Computed values

Within ωB97M-V/SMD//B3LYP-D4, the transition state in the aqueous oxidation of the Ge-Ge bond of GeH2(GeH3)-GeH3 (a cluster model of germanium) by peracetic acid (3 further explicit waters, etchant at 1 mol/L, one-step oxidation; at this point: 2 Ge-O bonds form, Ge-Ge breaks, O-O breaks and H transfer) (remark: probably too high, as this functional overestimates saddles with a long O-O bond) is found to have a Ge-Ge Wiberg bond order (bond to the leaving group) of 0.73, an intrinsic atomic orbital charge on the central Ge of 0.24 e, an intrinsic atomic orbital charge on the leaving Ge of 0.37 e and a Ge-O Wiberg bond order (forming bond) of 0.23.